(110) TiSiGe surface in No. 22, 6.3-Å-thick slab; MACE-MPA-0 (machine-learned potential); specific surface energy: 1.60 J/m^2
(010) titanium disilicide surface in No. 71, 11.9-Å-thick slab; r2SCAN; specific surface energy: 1.91 J/m^2
(101̄1) Fe₄Co surface in No. 166, 8.3-Å-thick slab; PBEsol (remark: doubtful); specific surface energy: 3.75 J/m^2
(110) ScHfCu₂ surface in No. 123, 11.3-Å-thick slab; PET-OMat-S (machine-learned potential); specific surface energy: 1.38 J/m^2